Computed values

Within rev-vdW-DF2, Si2H6* on Co/Si-terminated CoSi(100) with 1.9 EtCp/nm² (1.56 nm² cell) (remark: it may split as it lands) is found to have a shortest bond from adsorbate Si to surface Co of 2.30 Å, a shortest bond from adsorbate H to surface Co of 1.51 Å, a longest Si-H bond length within the adsorbate of 1.84 Å and a Si-Si bond length within the adsorbate of 2.40 Å.